Computed values

Crystal, Method, Remark, Adatom migration barrier for hopping in the most favorable direction [eV]
"single Mo adatom on diamond(111), with one H on each top C atom", rev-vdW-DF2, "the same calculation in r2SCAN+rVV10 missed its lab check on barriers; the adatom is metastable, as it's lower once it enters or rearranges the surface; it has partly or wholly broken a bond of the surface", 1.785
Ru monomer on Cu(111) with a quarter of the first-layer atoms replaced by Au, r²SCAN+rVV10, not checked against measurements; the added element's arrangement is assumed, 0.329